- hexagonal germanium carbide (space group P-6m2), -3% biaxial strain in the (0001) plane, other dimensions held: LDA energy relative to the unstrained cell 39.40 meV/atom, mean in-plane stress, positive in tension -18.05 GPa
- zinc-blende SiGe (space group F-43m), +0.75% uniaxial strain along [110]: GFN1-xTB (tight binding) calculated band gap 0.30 eV [experiment: Si0.5Ge0.5 (alloy, amorphous): optical gap 1.45 eV (film, hydrogenated a-Si,Ge:H, about 50 at.% Ge, glow discharge, Tauc plot)]
- orthorhombic NbRh₅ (space group Cmmm), -1.2% biaxial strain in the (001) plane: r²SCAN volume 14.1 Å³/atom
- cubic Re₆AlGe (space group Pm-3): HSE formation energy 0.24 eV/atom